Within DFT-r2SCAN, NdPmO2Se (P3m1, trigonal) is found to have a cell volume per atom of 19 Å³/atom.
Y2ScAlO6 (P21/c, monoclinic) was studied in DFT-r2SCAN, where its avg. Bader charge (Y) equals 2.23 e, its avg. Bader charge (Sc) equals 2.05 e, its avg. Bader charge (Al) equals 2.59 e and its avg. Bader charge (O) equals -1.52 e.
Within r2SCAN+U, NaPuO3 (Pnma) is found to have an avg. Bader charge (Na) of 0.89 e, an avg. Bader charge (Pu) of 2.62 e and an avg. Bader charge (O) of -1.17 e.
Within DFT-r2SCAN, ZnGeAs2 (P-4m2, tetragonal) is found to have a mean energy of the filled arsenic 4s states measured from the Fermi level of -11.20 eV, an As 4p orbital occupancy per atom of 3.9 and a mean energy of the filled arsenic 4p states measured from the Fermi level of -3.19 eV.
C14H14ClNO6 (P-1) was studied in r2SCAN+rVV10, where its effective mass of electrons at an angle of 9° to the crystallographic b axis equals 7.0 m_0 and its electron effective mass m* along a direction tilted 21° from the reciprocal axis a* equals 19 m_0.
C14H8N2O8 (Aea2, orthorhombic) was studied in r2SCAN+rVV10, where its formation energy from the elements equals -0.5 eV/atom.
MnPd2Sn4 (R-3m) was studied in DFT-r2SCAN, where its plasma energy ħω_p equals 4.62 eV, its root mean square (RMS) electron velocity on the Fermi surface equals 7.30 ×10⁵ m/s, its ρ_0λ product equals 17.8 ×10⁻¹⁶ Ω m², its minimum plasma frequency equals 3.11 eV, its maximum Drude plasma frequency equals 5.21 eV and its ρλ product along the best axis equals 14.1 ×10⁻¹⁶ Ω m².
Within DFT-r2SCAN, Pd2InSn (Imma, orthorhombic) is found to have a Pd 4d orbital occupancy per atom of 9.4, a mean energy of the filled palladium 4d states measured from the Fermi level of -3.06 eV, an In 5s orbital occupancy per atom of 1.2, a mean energy of the filled indium 5s states measured from the Fermi level of -5.56 eV, an In 5p orbital occupancy per atom of 1.9 and a mean energy of the filled indium 5p states measured from the Fermi level of -3.51 eV.
Within r2SCAN+rVV10, MgInSnBi (P4mm, tetragonal) is found to have a cell volume per atom of 26 Å³/atom.
Sc6P5Se (C2/m) was studied in DFT-r2SCAN, where its bulk resistivity times mean free path along the axis where the product is largest equals 30.7 ×10⁻¹⁶ Ω m².
Within r2SCAN+rVV10, CaScBi (I4/mmm) is found to have a d ln μ/d ln V of the magnetic moment μ of 0.23 and a bulk modulus of 48.8 GPa.
CsNaYCl5 (C2/c, monoclinic) was studied in r2SCAN+rVV10, where its ⟨V_Bader⟩(Cs) equals 39.0 Å³, its ⟨V_Bader⟩(Na) equals 10.4 Å³, its ⟨V_Bader⟩(Y) equals 13.9 Å³ and its ⟨V_Bader⟩(Cl) equals 36.8 Å³.
Within r2SCAN+rVV10 shifted to the HSE06 gap, Na2TlPuBr6 (R3, rhombohedral) is found to have a refractive index at 589 nm (E ⊥ c) of 1.80 and a refractive index n in the crystallographic c direction at λ = 589 nm of 1.79.
Within DFT-r2SCAN, Hf3ZrCN3 (Pm-3m, cubic) is found to have a volume-specific absorption cross-section σ_abs/V of a small sphere in H₂O (400–700 nm) of 51 μm²/μm³ and a volume-specific absorption cross-section σ_abs/V of a small sphere in H₂O (700–1350 nm) of 1.5 μm²/μm³.
Cu2SiO3 (Cmc21, orthorhombic) was studied in DFT-r2SCAN, where its CBM effective mass equals 0.77 m_0.
Within DFT-HSE06, K3AsBr6 (P21/c, monoclinic) is found to have a calculated direct band gap of 3.95 eV and a calculated band gap with SOC of 3.78 eV.
Within DFT-r2SCAN, Pt3ScO6 (Cmmm, orthorhombic) is found to have a first-neighbor distance r(Pt–O) of 1.98 angstrom and a first-neighbor distance r(Sc–O) of 2.21 angstrom.
K2Mg2SbAs (P4mm, tetragonal) was studied in r2SCAN+rVV10 shifted to the HSE06 gap, where its calculated absorption threshold measured from the band-gap energy equals 0.11 eV, its photon energy at which the direct absorption coefficient reaches 10 μm⁻¹ equals 2.98 eV, its linear absorption coefficient (direct transitions, 589 nm) equals 1.8 per μm and its photovoltaic efficiency limit of a 0.5 μm film from direct optical transitions equals 22.6 %.
EuIr2B2 (Fddd, orthorhombic) was studied in DFT-r2SCAN, where its ε_2 at 0.5 eV excluding the intraband (Drude) term equals 40, its ε_2 at 0.75 eV excluding the intraband (Drude) term equals 39, its ε_2 at 1 eV excluding the intraband (Drude) term equals 24, its ε_2 at 1.25 eV excluding the intraband (Drude) term equals 19, its ε_2 at 1.5 eV excluding the intraband (Drude) term equals 14 and its ε_2 at 2 eV excluding the intraband (Drude) term equals 11.
Fe5Pd (Cmmm, orthorhombic) was studied in DFT-r2SCAN, where its avg. Bader charge (Fe) equals 0.16 e and its avg. Bader charge (Pd) equals -0.81 e.
Sr2MgSbO6 (R-3, rhombohedral) was studied in DFT-r2SCAN, where its formation energy from the elements equals -2.5 eV/atom.
Within DFT-r2SCAN, CaLa2Pt4Ga3 (P-4m2) is found to have a bulk resistivity times mean free path along the axis where the product is largest of 31.3 ×10⁻¹⁶ Ω m².
Y2AgS (Cmcm, orthorhombic) was studied in DFT-r2SCAN, where its real part ε_1 of the complex permittivity for 633 nm light equals -8.6 and its ε_2 at 633 nm equals 9.3.
Sc4Rh (I4/m, tetragonal) was studied in DFT-r2SCAN, where its formation energy from the elements equals -0.4 eV/atom.